Within SCAN, Mg<sub>2</sub>BeCd<sub>2</sub>HgTe<sub>6</sub> (Pm) is found to have a theoretical energy band gap of 1.36 eV.